Simulation summary

We ran PBE on CaBaHf2O6 [Amm2] (on the lattice of CaPbHf2O6) and found that its conduction-band effective mass is 0.56 m_0.

We ran PBEsol on monoclinic MgCdSn2O4 [Pm] and found that its conduction-band effective mass is 0.53 m_0.

When monoclinic ordered Sb2S1.5Se1.5 [P21/m] (+1% biaxial (001) strain at constant perpendicular cell length) is calculated with r2SCAN+D3(BJ), the conduction-band effective mass is 0.35 m_0.

We ran revPBE on tetragonal BaPt2Te3 [P41212] and found that its conduction-band effective mass is 0.91 m_0.

We ran PBEsol on monoclinic ScCu2InO4 [C2/m] (-3% equibiaxial strain in (010)) and found that its conduction-band effective mass is 0.53 m_0.

We ran PBE+D3(BJ) on ZnGaAlO4 [Imma] (+1.2% biaxial strain in the (001) plane) and found that its conduction-band effective mass is 0.29 m_0.

When SrBaZr2O6 [P4/mmm] (+6.75% shear strain between [001] and [100]) is calculated with PBEsol, the conduction-band effective mass is 0.48 m_0.

When monoclinic lithium metatitanate is calculated with PBEsol (remark: doubtful), the conduction-band effective mass is 1.66 m_0.

When Pb2ZrTiO6 [P4mm] (+1% biaxial strain in the (001) plane, other dimensions held) is calculated with LDA (remark: doubtful), the conduction-band effective mass is 0.81 m_0.

When Mg8S5Se3 [P3m1] is calculated with PBE+D3(BJ), the conduction-band effective mass is 0.24 m_0.

When Cd4Zn2SeS5 [P3m1] is calculated with PBEsol, the conduction-band effective mass is 0.11 m_0.

We ran revPBE on a nanosheet of GeBiSbTe4 (both in-plane lattice constants changed by -0.5%) and found that its conduction-band effective mass is 0.10 m_0.

We ran optB88-vdW on trigonal elemental selenium (-1% [0001] uniaxial strain) and found that its conduction-band effective mass is 0.14 m_0.

We ran LDA on tetragonal Li2LuCl5 [I4/m] (under uniaxial strain of -2.25% in the [110] direction, other dimensions fixed) (remark: doubtful) and found that its conduction-band effective mass is 1.02 m_0.

When tetragonal SrTiN2 [P4/nmm] (10 GPa) is calculated with r2SCAN (remark: doubtful), the conduction-band effective mass is 0.26 m_0.

We ran PBE on rhombohedral Cd5Zn2SSe6 [R3m] (+4.5% biaxial (10-10) strain at constant perpendicular cell length) and found that its conduction-band effective mass is 0.07 m_0.